* alpha-Mg2C3: hybrid DFT (HSE06) calculated least direct gap 3.52 eV
* Ba5O4 (001) surface in No. 87: DFT (r2SCAN) work function 2.27 eV
* Be8Sn5Se10Cl16 in No. 2: DFT (r2SCAN) density 2.97 g/cm³, energy above competing phases 16 meV/atom, cohesive energy 3.53 eV/atom
* (CO2)(TeF6) in No. 10: DFT (r2SCAN) electronic permittivity by r2SCAN 2.00
* Sr2GeVO6 in No. 139: r2SCAN+U bulk modulus 185 GPa
* KLu2Sc3Ir4Au2 in P4/mmm: DFT (r2SCAN) density 12.15 g/cm³, cohesive energy 5.66 eV/atom, states at Fermi level 0.281 per eV per atom
* TiW4 in No. 87, single copper impurity atom: DFT (r2SCAN) heat of solution of Cu 1.60 eV, heat of solution of Cu at saturation 1.95 eV, change of volume by one atom of Cu -2.6 Å³, excess of the heat at saturation over that from the element 0.35 eV
* Rh2FeGa in No. 139: DFT (r2SCAN) largest atomic moment 3.41 μB, magnetisation 0.98 T, size of the spin polarisation at Fermi level 49 %, lead of parallel spins over the best other order 129 meV per magnetic atom
* K3NaNi4Si4O14 (0001) surface in No. 149: r2SCAN+U surface energy 1.16 J/m²
* BiFeO4 (110) surface in No. 109: r2SCAN+U+rVV10 surface energy 1.28 J/m²
* GdTi16Ge15O48 in No. 1: r2SCAN+U+rVV10 formation energy -2.50 eV per atom
* Mg2Ta2Mo3N8 in Cmcm, (021) surface: DFT (r2SCAN) surface energy 2.57 J/m²
* Sc3AsSe3 in No. 221: r2SCAN+rVV10 density 4.73 g/cm³, energy above competing phases 106 meV/atom, cohesive energy 5.17 eV/atom
* Ni4GeAs3 in No. 194: DFT (r2SCAN) net magnetic moment 0.00 μB per atom
* ZrAl2Si in I-4m2: DFT (r2SCAN) net magnetic moment 0.00 μB per atom
* BaIr2B2 in No. 139: DFT (r2SCAN) volume 17.8 Å³ per atom